Relaxed structures from a DFT study of interstitial H near the interface of HfO2 on Si(001)

They can include metastable forms and reference structures, such as a clean host or a free molecule. Learned potentials proposed many of the starting structures, and made any amorphous part.

A periodic cell (H5Hf39O90Si104, charge +1), relaxed in r2SCAN:
238
Lattice="10.8885 0 0 0 10.8885 0 -0.3885 -0.5417 31.6355" pbc="T T T"
O 6.552 9.624 0.023
O 1.403 9.415 0.21
O 1.233 4.205 0.279
Si 10.877 10.175 0.27
Si 7.632 8.384 0.399
Si 5.454 10.788 0.482
Si 2.478 3.182 0.557
Si 0.003 5.233 0.642
Si 5.889 4.987 0.716
Si 2.465 8.248 0.715
Si 7.514 3.202 0.759
H 0.434 0.774 0.907
Si 9.3 9.408 1.789
Si 6.606 1.388 1.907
Si 1.419 1.539 1.908
Si 6.711 6.809 1.916
Si 3.995 9.546 1.887
Si 9.35 4.077 1.951
Si 4.044 4.162 1.961
Si 1.182 6.778 1.971
Si 2.614 0 3.236
Si 8.065 0.029 3.165
Si 5.261 2.694 3.322
Si 10.749 2.71 3.257
Si 2.629 5.489 3.294
Si 8.081 5.503 3.32
Si 10.686 8.148 3.256
Si 5.319 8.159 3.254
Si 9.403 1.334 4.602
Si 1.25 4.091 4.603
Si 6.662 4.1 4.611
Si 1.183 9.546 4.572
Si 6.708 9.543 4.559
Si 3.917 1.354 4.669
Si 3.949 6.846 4.654
Si 9.408 6.822 4.697
Si 8.031 2.718 5.945
Si 5.329 -0.016 5.953
Si 10.738 -0.008 5.977
Si 2.563 2.727 5.997
Si 10.788 5.442 5.988
Si 5.3 5.45 5.985
Si 2.554 8.194 5.961
Si 8.02 8.197 5.981
Si 1.199 1.362 7.331
Si 6.669 1.358 7.325
Si 3.938 4.086 7.35
Si 9.398 4.075 7.306
Si 6.663 6.824 7.323
Si 3.944 9.53 7.307
Si 1.233 6.812 7.355
Si 9.38 9.53 7.354
Si 8.039 5.452 8.643
Si 2.582 0.002 8.653
Si 8.013 -0.002 8.708
Si 5.303 2.711 8.692
Si 10.737 2.724 8.683
Si 2.583 5.443 8.72
Si 5.281 8.159 8.675
Si 10.735 8.158 8.703
Si 3.91 1.347 10.039
Si 9.385 1.373 10.044
Si 6.684 4.107 10.004
Si 1.238 9.529 10.019
Si 6.622 9.513 10.05
Si 1.202 4.068 10.065
Si 3.959 6.8 10.068
Si 9.375 6.778 10.053
Si -0.111 0.014 11.364
Si 5.243 -0.018 11.406
Si 2.56 2.696 11.422
Si 8.036 2.769 11.371
Si 5.325 5.416 11.403
Si 10.738 5.428 11.431
Si 7.96 8.106 11.387
Si 2.58 8.17 11.391
Si 6.595 1.447 12.646
Si 9.37 9.513 12.605
Si 3.954 4.052 12.748
Si 1.257 6.787 12.747
Si 1.209 1.343 12.818
Si 9.38 4.076 12.817
Si 6.638 6.744 12.832
Si 3.896 9.502 12.812
Si 7.997 0.06 13.822
Si 10.699 8.161 13.973
Si 2.658 5.428 14.116
Si 2.553 -0.017 14.211
Si -0.117 2.74 14.19
Si 5.282 2.708 14.152
Si 8.006 5.379 14.226
Si 5.226 8.095 14.161
Si 6.69 9.607 15.159
Si 9.243 1.335 15.315
Si 9.478 6.775 15.422
Si 1.13 9.43 15.443
Si 1.321 4.104 15.532
Si 3.971 1.315 15.58
Si 6.605 4.029 15.626
Si 3.929 6.738 15.66
Si 8.111 8.344 16.435
Si 10.327 -0.283 16.554
Si 0.345 5.877 16.727
Si 1.987 7.631 16.675
Si 5.557 -0.01 16.758
Si 7.686 2.296 16.81
Si 2.915 2.969 16.905
Si 5.146 5.206 17.112
O 9.179 9.489 17.196
O 6.64 1.108 17.346
O 6.97 7.648 17.321
O 4.033 4.023 17.592
O 10.577 0.435 18.016
H 8.386 2.839 17.999
O 4.996 9.887 17.96
H 2.153 8.066 18.079
O -0.014 5.418 18.233
O 2.361 2.328 18.308
O 5.739 5.758 18.538
Hf 5.962 7.993 19.027
Hf 9.215 10.224 19.291
Hf 0.977 1.387 19.45
O 7.702 8.978 19.396
O 1.651 10.281 19.522
O 3.891 7.87 19.561
Hf 3.652 9.979 19.684
O 10.56 2.83 19.78
O 8.554 6.144 19.821
O 8.07 0.888 19.87
O 4.303 1.042 19.932
O 5.951 3 20.001
Hf 10.09 4.849 19.955
Hf 3.919 3.154 20.164
O 10.104 8.728 20.269
Hf 6.806 4.947 20.418
O 2.457 4.536 20.467
O 8.479 3.766 20.635
O 5.463 9.707 20.607
O 6.501 7.128 20.749
O 10.47 0.365 20.775
Hf 6.228 0.881 20.75
O 4.791 5.045 21.027
O 2.063 1.947 21.063
Hf 3.309 6.593 21.108
Hf 8.377 7.836 21.15
Hf 9.188 2.002 21.363
Hf 0.833 9.556 21.45
O 0.327 5.256 21.528
O 1.493 7.624 21.557
O 2.92 10.057 21.619
O 7.594 9.887 21.871
O 7.284 1.936 22.156
O 4.032 2.861 22.213
Hf 1.641 3.783 22.262
O 4.385 7.648 22.307
O 9.11 6.317 22.388
O 6.872 4.923 22.47
O 5.235 0.455 22.626
O -0.244 2.805 22.553
Hf 3.198 0.864 22.703
Hf 5.678 9.079 22.718
O 10.137 8.703 22.805
O 3.013 5.409 22.91
Hf 0.132 6.74 22.973
Hf 4.994 4.502 23.195
O 7.397 7.947 23.238
O 1.024 -0.306 23.272
O 9.192 0.761 23.38
O 2.02 2.223 23.664
Hf 8.598 9.743 23.686
O 0.839 5.016 24.037
Hf 7.8 5.987 23.983
Hf 0.189 1.452 24.071
Hf 6.766 1.479 24.061
O 1.608 7.701 24.323
O 5.989 3.243 24.387
O 6.643 10.345 24.431
O 3.285 -0.275 24.456
O 5.683 5.977 24.486
O 4.942 8.563 24.726
O 9.901 6.63 24.808
Hf 2.594 5.96 24.914
O 3.636 4.205 25.069
O 8.522 4.397 25.179
Hf 1.646 9.567 25.194
O 0.224 2.831 25.525
O 5.1 1.332 25.556
O 7.977 1.501 25.739
Hf 10.485 4.772 25.735
O 8.849 9.59 25.671
O 0.72 0.375 25.793
O 7.607 6.993 25.833
Hf 4.791 10.262 25.841
Hf 5.632 7.232 26.075
Hf 4.351 2.973 26.394
O 1.379 5.608 26.511
O 3.625 6.794 26.475
Hf 9.356 7.731 26.525
O 0.319 8.671 26.704
O 3.05 9.447 26.737
Hf 7.762 3.282 26.811
O 5.901 4.185 26.878
O 6.209 9.186 27.02
Hf 7.984 -0.137 27.262
Hf 0.451 1.811 27.345
O 2.474 2.672 27.335
O 9.742 3.356 27.339
O 9.873 5.966 27.486
O 9.802 0.46 27.838
O 4.468 0.323 27.908
O 7.085 1.707 27.987
Hf 2.264 6.609 28.071
O 6.064 6.736 28.113
O 8.844 8.856 28.163
O 1.405 0.181 28.554
Hf -0.078 9.66 28.559
O 7.799 4.33 28.721
O 3.631 5.28 28.69
Hf 3.103 9.888 28.706
O 4.701 2.949 28.751
Hf 5.822 4.883 28.86
Hf 10.038 4.599 29
O 1.645 8.41 28.956
O 6.944 -0.434 29.146
O 0.493 2.942 29.091
Hf 2.471 3.599 29.143
Hf 6.414 8.489 29.144
Hf 5.615 1.158 29.244
O 1.154 5.329 29.163
O 4.452 8.573 29.336
O 10.078 9.979 30.426
O 7.5 7.38 30.511
O 4.568 0.118 30.75
O 2.786 2.443 30.752
O 5.386 4.859 30.797
H 7.354 2.299 30.931
O 9.771 5.12 30.91
H 2.697 7.039 31.175

A periodic cell (H5Hf39O90Si104, charge -1), relaxed in r2SCAN:
238
Lattice="10.8885 0 0 0 10.8885 0 -0.3885 -0.5417 31.6355" pbc="T T T"
O 1.215 4.177 0.275
O 1.254 9.596 0.319
H 9.714 1.043 0.411
Si 7.667 8.41 0.416
Si 5.371 10.714 0.441
Si 10.79 10.77 0.405
Si 2.407 3.08 0.577
Si 7.471 3.177 0.746
Si 5.857 4.977 0.737
Si 10.879 5.203 0.656
Si 2.264 8.398 0.68
Si 1.252 1.327 1.729
Si 9.342 9.5 1.744
Si 6.547 1.347 1.85
Si 9.321 4.031 1.932
Si 3.988 4.132 1.932
Si 1.134 6.798 1.947
Si 6.708 6.808 1.903
Si 3.925 9.515 1.882
Si 8.009 -0.015 3.13
Si 2.586 0.044 3.194
Si 10.752 2.629 3.166
Si 5.285 8.141 3.226
Si 10.62 8.152 3.22
Si 5.223 2.672 3.286
Si 2.584 5.484 3.252
Si 8.067 5.484 3.299
Si 9.361 1.322 4.542
Si 1.199 4.054 4.537
Si 1.17 9.537 4.514
Si 6.66 9.532 4.543
Si 6.639 4.074 4.575
Si 3.914 6.823 4.622
Si 3.894 1.332 4.651
Si 9.389 6.811 4.677
Si 5.301 -0.027 5.944
Si 10.708 -0.025 5.92
Si 8.014 2.7 5.915
Si 5.274 5.429 5.949
Si 2.523 8.187 5.925
Si 2.534 2.72 5.955
Si 10.766 5.414 5.951
Si 7.988 8.181 5.953
Si 1.169 1.346 7.287
Si 6.655 1.342 7.304
Si 3.911 4.069 7.319
Si 9.377 4.059 7.28
Si 1.213 6.791 7.318
Si 6.636 6.805 7.295
Si 3.913 9.513 7.285
Si 9.36 9.517 7.318
Si 2.553 -0.009 8.624
Si 8.018 5.438 8.619
Si 8.002 -0.017 8.686
Si 5.283 2.698 8.665
Si 10.719 2.707 8.656
Si 2.566 5.432 8.695
Si 5.258 8.144 8.651
Si 10.717 8.143 8.67
Si 3.891 1.332 10.014
Si 9.373 1.358 10.026
Si 1.187 4.053 10.041
Si 6.666 4.092 9.984
Si 3.942 6.786 10.049
Si 9.359 6.765 10.028
Si 1.218 9.514 9.996
Si 6.608 9.498 10.026
Si -0.124 -0.001 11.35
Si 5.231 -0.03 11.384
Si 2.548 2.684 11.403
Si 8.023 2.757 11.352
Si 5.312 5.404 11.387
Si 10.726 5.416 11.41
Si 7.95 8.095 11.369
Si 2.567 8.159 11.372
Si 6.587 1.432 12.631
Si 9.36 9.499 12.595
Si 3.943 4.038 12.734
Si 1.246 6.775 12.731
Si 1.2 1.33 12.804
Si 9.371 4.064 12.801
Si 6.63 6.733 12.817
Si 3.888 9.49 12.795
Si 7.992 0.05 13.815
Si 10.693 8.149 13.966
Si 5.277 2.697 14.139
Si 2.651 5.418 14.103
Si 5.223 8.087 14.15
Si 2.549 -0.028 14.199
Si -0.122 2.73 14.178
Si 8.003 5.371 14.214
Si 6.69 9.595 15.156
Si 9.245 1.322 15.312
Si 9.478 6.763 15.422
Si 1.127 9.418 15.436
Si 1.319 4.093 15.524
Si 3.97 1.302 15.57
Si 6.602 4.021 15.614
Si 3.928 6.725 15.649
Si 8.116 8.337 16.436
Si 10.332 10.598 16.56
Si 0.347 5.864 16.731
Si 1.989 7.62 16.671
Si 5.559 -0.02 16.754
Si 7.686 2.29 16.799
Si 2.917 2.956 16.896
Si 5.148 5.198 17.109
O 9.184 9.481 17.199
O 6.64 1.104 17.337
O 6.978 7.64 17.323
O 4.035 4.013 17.573
O 10.593 0.418 18.024
H 8.383 2.836 17.991
O 5.007 9.88 17.959
H 2.166 8.056 18.074
O -0.003 5.408 18.241
O 2.355 2.309 18.287
O 5.741 5.746 18.536
Hf 5.981 7.983 19.037
Hf 9.235 10.216 19.308
O 7.726 8.964 19.397
Hf 1.003 1.383 19.465
O 1.679 10.279 19.534
O 3.914 7.869 19.575
Hf 3.683 9.982 19.701
O 10.581 2.824 19.784
O 8.58 6.129 19.834
O 8.094 0.885 19.876
O 4.34 1.043 19.926
O 5.985 2.997 20.027
Hf 10.119 4.842 19.98
Hf 3.952 3.15 20.214
O 10.124 8.724 20.296
Hf 6.838 4.937 20.444
O 2.49 4.537 20.485
O 5.497 9.704 20.614
O 8.513 3.759 20.668
O 6.526 7.11 20.744
O 10.494 0.359 20.781
Hf 6.257 0.871 20.77
O 2.096 1.949 21.069
O 4.824 5.041 21.051
Hf 3.347 6.598 21.14
Hf 8.392 7.834 21.169
Hf 9.22 1.988 21.389
O 0.361 5.258 21.547
Hf 0.868 9.559 21.475
O 1.531 7.626 21.569
O 2.96 10.048 21.628
O 7.637 9.883 21.87
O 7.319 1.916 22.18
O 4.057 2.862 22.243
Hf 1.676 3.791 22.292
O 4.43 7.653 22.328
O 9.15 6.332 22.401
O 6.91 4.934 22.489
O 5.252 0.448 22.635
O -0.21 2.807 22.56
Hf 3.207 0.843 22.747
O 10.199 8.719 22.843
Hf 5.71 9.098 22.759
O 3.049 5.414 22.935
Hf 0.175 6.745 23.001
Hf 5.032 4.515 23.23
O 7.431 7.95 23.235
O 1.09 -0.26 23.251
O 9.244 0.755 23.384
O 2.052 2.24 23.684
Hf 8.636 9.745 23.709
Hf 7.85 5.993 24.014
Hf 0.225 1.458 24.097
Hf 6.793 1.476 24.096
O 0.878 5.017 24.059
O 1.661 7.704 24.33
O 6.021 3.243 24.389
O 6.693 10.339 24.417
O 3.322 -0.273 24.482
O 5.736 5.984 24.513
O 9.94 6.627 24.822
O 4.982 8.58 24.755
Hf 2.633 5.967 24.957
O 3.683 4.214 25.102
O 8.556 4.403 25.206
Hf 1.681 9.548 25.27
O 0.27 2.837 25.547
O 5.133 1.332 25.586
O 8.008 1.502 25.75
O 8.892 9.604 25.685
O 0.747 0.372 25.793
Hf 10.526 4.779 25.771
O 7.66 7.03 25.829
Hf 4.794 10.266 25.907
Hf 5.688 7.249 26.109
Hf 4.384 2.973 26.441
O 1.423 5.636 26.544
O 3.673 6.816 26.491
Hf 9.42 7.749 26.559
O 0.376 8.644 26.69
Hf 7.804 3.275 26.849
O 3.073 9.486 26.787
O 5.944 4.173 26.899
O 6.245 9.192 27.036
Hf 8.025 -0.153 27.303
Hf 0.494 1.803 27.377
O 2.52 2.685 27.366
O 9.784 3.367 27.352
O 9.9 5.972 27.502
O 9.829 0.488 27.84
O 4.511 0.321 27.945
O 7.103 1.685 28.002
Hf 2.343 6.648 28.124
O 6.146 6.723 28.12
O 8.881 8.874 28.173
O 1.457 0.213 28.541
O 7.837 4.309 28.739
O 3.686 5.273 28.693
Hf -0.043 9.693 28.65
O 4.751 2.938 28.782
Hf 3.15 9.922 28.837
Hf 5.866 4.88 28.894
Hf 10.093 4.609 29.027
O 1.683 8.446 28.976
O 0.532 2.959 29.1
O 6.959 -0.451 29.182
Hf 2.506 3.607 29.188
O 1.204 5.352 29.18
O 4.428 8.45 29.241
Hf 6.414 8.469 29.199
Hf 5.661 1.153 29.292
O 10.224 10.036 30.409
O 7.522 7.371 30.524
O 4.441 -0.035 30.647
O 2.778 2.425 30.768
O 5.394 4.868 30.808
H 7.257 2.304 30.893
O 9.775 5.106 30.911
H 2.498 7.177 31.137
O 6.105 9.03 31.582

A periodic cell (H5Hf39O90Si104, charge -1), relaxed in r2SCAN:
238
Lattice="10.8885 0 0 0 10.8885 0 -0.3885 -0.5417 31.6355" pbc="T T T"
O 1.207 4.138 0.237
O 1.32 9.319 0.154
Si 7.615 8.336 0.36
Si 0.164 10.464 0.408
Si 5.325 10.667 0.406
Si 2.421 3.065 0.527
Si 10.873 5.17 0.643
Si 7.446 3.139 0.725
Si 5.831 4.943 0.726
Si 2.381 8.191 0.695
Si 1.274 1.291 1.666
Si 9.316 9.428 1.663
Si 6.513 1.29 1.796
Si 9.317 3.996 1.902
Si 3.974 4.089 1.935
Si 6.69 6.767 1.901
Si 3.92 9.466 1.886
Si 1.141 6.716 1.978
Si 10.781 2.601 3.101
Si 7.979 10.801 3.053
Si 2.554 -0.013 3.178
Si 5.273 8.093 3.231
Si 10.628 8.132 3.192
Si 5.222 2.622 3.266
Si 2.594 5.428 3.281
Si 8.065 5.442 3.279
H 8.137 2.525 3.466
Si 9.152 1.479 4.356
Si 1.202 3.995 4.527
Si 6.656 4.009 4.546
Si 1.122 9.534 4.523
Si 6.66 9.487 4.518
Si 3.87 1.303 4.623
Si 3.9 6.796 4.637
Si 9.374 6.792 4.645
Si 10.607 0.038 5.809
Si 5.293 -0.052 5.913
Si 5.275 5.394 5.918
Si 10.749 5.38 5.918
Si 2.496 8.172 5.907
Si 7.988 8.159 5.944
Si 2.522 2.677 5.958
Si 7.973 2.692 5.982
Si 1.123 1.301 7.247
Si 6.619 1.315 7.323
Si 3.902 4.05 7.3
Si 9.363 4.053 7.293
Si 1.19 6.767 7.295
Si 6.623 6.782 7.274
Si 3.898 9.496 7.263
Si 9.366 9.53 7.271
Si 2.529 -0.02 8.597
Si 10.717 2.687 8.64
Si 8.006 5.436 8.619
Si 5.248 8.127 8.629
Si 10.695 8.138 8.638
Si 7.991 -0.046 8.67
Si 5.253 2.68 8.668
Si 2.552 5.413 8.672
Si 3.862 1.315 10.005
Si 9.358 1.345 10.005
Si 1.176 4.037 10.027
Si 6.653 4.077 9.971
Si 3.929 6.771 10.028
Si 9.348 6.766 10.018
Si 1.205 9.496 9.973
Si 6.595 9.48 10.013
Si -0.135 -0.013 11.331
Si 8.014 2.745 11.34
Si 5.219 -0.038 11.369
Si 2.532 2.673 11.397
Si 5.3 5.393 11.374
Si 10.714 5.408 11.393
Si 2.557 8.148 11.355
Si 7.938 8.088 11.363
Si 6.576 1.423 12.622
Si 9.349 9.495 12.585
Si 3.932 4.029 12.724
Si 1.236 6.767 12.718
Si 1.185 1.32 12.794
Si 9.361 4.057 12.79
Si 6.619 6.724 12.806
Si 3.878 9.482 12.783
Si 7.984 0.046 13.809
Si 10.686 8.146 13.955
Si 5.269 2.693 14.132
Si 2.642 5.413 14.093
Si 5.215 8.082 14.14
Si 2.539 -0.033 14.191
Si -0.131 2.725 14.171
Si 7.994 5.367 14.205
Si 6.682 9.591 15.152
Si 9.236 1.319 15.305
Si 9.469 6.763 15.412
Si 1.117 9.416 15.43
Si 1.311 4.09 15.519
Si 3.961 1.3 15.566
Si 6.594 4.019 15.608
Si 3.92 6.722 15.641
Si 8.115 8.341 16.433
Si 10.326 10.6 16.559
Si 0.338 5.864 16.722
Si 1.982 7.618 16.664
Si 5.555 -0.018 16.751
Si 7.68 2.29 16.792
Si 2.914 2.961 16.892
Si 5.145 5.202 17.108
O 9.178 9.485 17.204
O 6.636 1.104 17.337
O 6.983 7.647 17.332
O 4.034 4.015 17.58
O 10.589 0.424 18.025
H 8.377 2.836 17.983
O 5.008 9.886 17.966
H 2.162 8.048 18.069
O -0.014 5.417 18.236
O 2.352 2.324 18.291
O 5.736 5.756 18.536
Hf 5.979 8 19.034
Hf 9.228 10.231 19.312
O 7.72 8.98 19.407
Hf 0.996 1.399 19.462
O 1.678 10.297 19.543
O 3.914 7.893 19.58
Hf 3.684 10.003 19.706
O 10.575 2.84 19.784
O 8.581 6.149 19.85
O 8.086 0.901 19.887
O 4.332 1.067 19.929
O 5.978 3.015 20.037
Hf 10.119 4.86 19.978
Hf 3.941 3.174 20.199
O 10.117 8.747 20.31
Hf 6.835 4.958 20.448
O 2.486 4.566 20.482
O 5.497 9.735 20.624
O 8.509 3.776 20.663
O 6.522 7.129 20.747
O 10.489 0.38 20.785
Hf 6.248 0.908 20.777
O 2.088 1.975 21.067
O 4.821 5.066 21.053
Hf 3.346 6.624 21.141
Hf 8.386 7.853 21.177
Hf 9.215 2.01 21.389
O 0.358 5.285 21.548
Hf 0.866 9.587 21.48
O 1.531 7.653 21.576
O 2.96 10.073 21.635
O 7.644 9.895 21.884
O 7.318 1.943 22.194
O 4.046 2.892 22.234
Hf 1.677 3.819 22.288
O 4.432 7.676 22.332
O 9.154 6.358 22.419
O 6.912 4.944 22.497
O 5.249 0.478 22.643
O -0.216 2.836 22.558
Hf 3.204 0.873 22.747
Hf 5.713 9.123 22.758
O 3.044 5.446 22.934
O 10.207 8.748 22.863
Hf 0.178 6.775 23.005
Hf 5.023 4.541 23.223
O 7.43 7.967 23.246
O 1.09 -0.223 23.254
O 9.236 0.778 23.403
O 2.052 2.273 23.684
Hf 8.635 9.763 23.723
Hf 7.859 6.009 24.025
Hf 0.221 1.496 24.094
Hf 6.803 1.493 24.112
O 0.881 5.053 24.067
O 1.658 7.744 24.34
O 5.966 3.24 24.399
O 6.693 10.361 24.418
O 3.318 -0.234 24.495
O 5.756 5.997 24.515
O 9.957 6.666 24.843
O 4.987 8.602 24.754
Hf 2.634 6.011 24.964
O 3.685 4.263 25.095
O 8.57 4.425 25.23
Hf 1.668 9.589 25.272
O 0.276 2.879 25.542
O 5.163 1.331 25.62
O 8.865 9.626 25.713
O 0.741 0.418 25.793
O 8.014 1.522 25.776
Hf 10.547 4.824 25.783
O 7.68 7.057 25.838
Hf 4.784 10.276 25.912
Hf 5.706 7.265 26.098
Hf 4.424 3.01 26.402
O 3.696 6.851 26.485
O 1.444 5.694 26.564
Hf 9.436 7.785 26.58
O 0.36 8.735 26.713
O 3.053 9.504 26.786
Hf 7.845 3.285 26.88
O 5.989 4.182 26.9
O 6.232 9.191 27.058
Hf 8.031 -0.144 27.336
O 2.549 2.699 27.337
Hf 0.513 1.841 27.364
O 9.823 3.402 27.368
O 9.921 6.01 27.519
O 9.839 0.518 27.867
O 4.517 0.305 27.956
O 7.122 1.685 28.041
O 6.152 6.722 28.103
Hf 2.429 6.708 28.153
O 8.932 8.916 28.22
O 1.456 0.236 28.548
O 3.739 5.279 28.661
Hf -0.055 9.738 28.705
O 4.773 2.94 28.76
O 7.867 4.316 28.756
Hf 3.127 9.946 28.836
Hf 5.905 4.882 28.898
Hf 10.165 4.652 29.032
O 1.63 8.483 29.004
O 0.583 2.991 29.091
O 6.933 -0.474 29.203
Hf 2.56 3.625 29.156
O 1.27 5.388 29.183
O 4.298 8.333 29.15
Hf 6.303 8.457 29.192
Hf 5.661 1.155 29.3
O 7.446 7.31 30.459
O 10.231 10.256 30.522
O 4.375 -0.13 30.59
O 2.821 2.426 30.735
O 5.371 4.846 30.801
H 7.197 2.291 30.853
O 9.82 5.161 30.901
H 2.649 6.979 31.17
O 6.037 8.956 31.527

A periodic cell (H5Hf39O90Si104, charge -1), relaxed in r2SCAN:
238
Lattice="10.8885 0 0 0 10.8885 0 -0.3885 -0.5417 31.6355" pbc="T T T"
O 1.384 9.384 0.171
O 1.191 4.126 0.255
Si 7.625 8.369 0.342
Si 5.25 10.623 0.349
Si 0.199 10.498 0.422
Si 2.441 3.083 0.524
Si 7.521 3.307 0.585
Si 5.853 5.033 0.69
Si -0.008 5.164 0.669
Si 2.406 8.219 0.705
Si 5.904 1.806 1.079
Si 1.286 1.325 1.687
Si 9.356 9.45 1.662
Si 9.336 3.984 1.948
Si 3.972 4.189 1.875
Si 6.729 6.811 1.895
Si 3.936 9.473 1.926
Si 1.142 6.745 1.964
H 7.294 0.765 2.385
Si 5.215 2.696 3.125
Si 2.571 0.007 3.183
Si 10.782 2.6 3.161
Si 5.338 8.128 3.246
Si 10.639 8.14 3.187
Si 8.182 10.765 3.219
Si 2.608 5.492 3.258
Si 8.089 5.462 3.28
Si 1.252 4.024 4.523
Si 6.665 4.006 4.506
Si 1.184 9.505 4.519
Si 3.954 1.325 4.554
Si 9.462 1.283 4.589
Si 3.963 6.801 4.628
Si 6.726 9.487 4.565
Si 9.413 6.787 4.651
Si 5.342 -0.028 5.897
Si 2.604 2.687 5.92
Si 8.052 2.67 5.883
Si 5.321 5.373 5.919
Si 10.804 5.389 5.921
Si 2.564 8.162 5.918
Si 10.777 -0.055 5.967
Si 8.032 8.138 5.971
Si 1.249 1.327 7.289
Si 6.687 1.328 7.282
Si 3.952 4.041 7.304
Si 9.409 4.037 7.252
Si 1.244 6.766 7.302
Si 6.67 6.756 7.284
Si 3.955 9.511 7.257
Si 9.396 9.489 7.328
Si 2.611 -0.026 8.63
Si 10.762 2.691 8.631
Si 8.055 5.405 8.613
Si 5.292 8.122 8.622
Si 8.027 -0.034 8.674
Si 5.321 2.678 8.658
Si 2.599 5.407 8.676
Si 10.755 8.115 8.669
Si 3.936 1.317 10.019
Si 9.406 1.345 10.005
Si 1.217 4.036 10.029
Si 6.698 4.071 9.981
Si 9.39 6.741 10.022
Si 3.97 6.772 10.029
Si 1.255 9.497 9.987
Si 6.634 9.477 10.013
Si -0.096 -0.016 11.336
Si 8.055 2.736 11.347
Si 5.265 -0.05 11.385
Si 2.577 2.669 11.395
Si -0.134 5.397 11.406
Si 5.338 5.392 11.374
Si 2.596 8.142 11.366
Si 7.977 8.077 11.357
Si 6.616 1.416 12.63
Si 9.383 9.487 12.584
Si 3.966 4.029 12.726
Si 1.268 6.765 12.726
Si 1.224 1.316 12.795
Si 9.394 4.049 12.798
Si 6.652 6.721 12.808
Si 3.91 9.476 12.793
Si 8.014 0.032 13.815
Si 10.712 8.142 13.962
Si 5.297 2.688 14.134
Si 2.669 5.407 14.097
Si 5.244 8.074 14.147
Si 2.565 -0.04 14.198
Si -0.101 2.715 14.173
Si 8.019 5.36 14.209
Si 6.701 9.587 15.16
Si 9.262 1.31 15.308
Si 9.485 6.763 15.416
Si 1.136 9.415 15.441
Si 1.329 4.089 15.518
Si 3.981 1.3 15.568
Si 6.613 4.017 15.615
Si 3.939 6.717 15.644
Si 8.123 8.332 16.446
Si 10.335 10.591 16.574
Si 0.35 5.86 16.725
Si 1.999 7.611 16.667
Si 5.566 -0.021 16.756
Si 7.701 2.285 16.792
Si 2.919 2.955 16.893
Si 5.151 5.197 17.113
O 9.189 9.474 17.212
O 6.655 1.099 17.329
O 6.984 7.64 17.336
O 4.037 4.01 17.573
O 10.577 0.425 18.033
H 8.401 2.826 17.983
O 5.007 9.889 17.966
H 2.181 8.04 18.071
O -0.018 5.417 18.234
O 2.334 2.319 18.279
O 5.729 5.757 18.541
Hf 5.968 8.002 19.041
Hf 9.212 10.238 19.324
O 7.705 8.987 19.408
Hf 0.982 1.407 19.47
O 1.662 10.301 19.546
O 3.903 7.899 19.585
Hf 3.669 10.01 19.716
O 10.557 2.846 19.779
O 8.065 0.907 19.89
O 4.317 1.074 19.924
O 8.567 6.154 19.857
O 5.962 3.023 20.047
Hf 10.102 4.866 19.979
Hf 3.925 3.183 20.219
O 10.098 8.753 20.323
O 2.464 4.57 20.483
Hf 6.82 4.964 20.465
O 5.482 9.741 20.629
O 8.493 3.781 20.667
O 10.47 0.388 20.79
Hf 6.228 0.914 20.787
O 6.506 7.134 20.753
O 2.069 1.982 21.071
O 4.799 5.073 21.06
Hf 3.324 6.633 21.154
Hf 8.366 7.864 21.196
Hf 9.191 2.016 21.394
Hf 0.846 9.592 21.488
O 0.333 5.295 21.55
O 1.508 7.66 21.584
O 2.942 10.081 21.64
O 7.632 9.899 21.89
O 7.299 1.944 22.201
O 4.019 2.899 22.243
Hf 1.649 3.829 22.294
O 4.412 7.682 22.339
O 9.127 6.365 22.431
O 6.89 4.95 22.507
O 5.221 0.488 22.645
O -0.242 2.843 22.555
Hf 3.177 0.881 22.759
Hf 5.692 9.134 22.769
O 3.011 5.449 22.941
O 10.185 8.758 22.879
Hf 0.15 6.781 23.018
Hf 4.997 4.548 23.237
O 1.063 -0.209 23.251
O 7.405 7.974 23.255
O 9.201 0.79 23.43
O 2.022 2.287 23.69
Hf 8.608 9.768 23.747
Hf 7.833 6.012 24.043
Hf 0.19 1.51 24.1
Hf 6.782 1.497 24.127
O 0.839 5.054 24.073
O 1.625 7.741 24.345
O 5.939 3.24 24.388
O 6.662 10.367 24.41
O 3.278 -0.22 24.5
O 5.73 6.003 24.52
O 4.96 8.618 24.758
O 9.919 6.674 24.857
Hf 2.592 6 24.979
O 3.66 4.262 25.104
O 8.526 4.431 25.256
Hf 1.615 9.591 25.265
O 0.222 2.887 25.548
O 5.129 1.335 25.628
O 8.798 9.64 25.737
O 0.693 0.428 25.792
O 7.957 1.516 25.819
Hf 10.508 4.838 25.803
O 7.642 7.071 25.843
Hf 4.729 10.286 25.926
Hf 5.667 7.276 26.098
Hf 4.381 3.003 26.423
O 3.668 6.848 26.472
O 1.41 5.696 26.58
Hf 9.389 7.799 26.598
O 0.301 8.762 26.697
O 2.999 9.488 26.76
Hf 7.807 3.277 26.919
O 5.957 4.17 26.9
O 6.169 9.195 27.082
O 2.496 2.698 27.332
Hf 7.962 -0.132 27.382
Hf 0.461 1.846 27.369
O 9.79 3.426 27.387
O 9.887 6.03 27.54
O 9.777 0.541 27.888
O 4.441 0.309 27.97
O 7.05 1.688 28.104
O 6.135 6.72 28.103
Hf 2.44 6.731 28.173
O 8.888 8.937 28.235
O 1.403 0.235 28.527
O 3.713 5.256 28.623
Hf -0.114 9.749 28.71
O 4.721 2.941 28.766
O 7.831 4.333 28.766
Hf 3.048 9.92 28.818
Hf 5.865 4.885 28.89
O 4.164 8.208 29.038
O 1.535 8.478 29.003
O 0.54 3.004 29.096
Hf 2.517 3.628 29.145
Hf 10.148 4.673 29.051
O 6.842 -0.487 29.238
O 1.253 5.404 29.209
Hf 6.189 8.45 29.198
Hf 5.561 1.154 29.368
O 7.454 7.368 30.437
O 4.23 -0.364 30.493
O 10.227 10.273 30.548
O 2.753 2.396 30.699
H 7.488 2.68 30.757
O 5.31 4.977 30.785
O 9.781 5.129 30.942
H 2.681 7.016 31.181
O 5.975 8.911 31.526
